r2SCAN+rVV10 gives SiH2I2 adsorbed on bare Ti(0001) (coverage 0.84 per nm², reacted: split into SiH (on Ti), H (on Ti) and 2 × I (on Ti), 1 Si-H and 2 I-Si bonds opened) (remark: the slab's magnetism is unchecked; the slab's magnetism is probably much exaggerated) a shortest bond from adsorbate Si to surface Ti of 2.47 Å, a shortest bond from adsorbate I to surface Ti of 2.82 Å and a shortest bond from adsorbate H to surface Ti of 1.96 Å.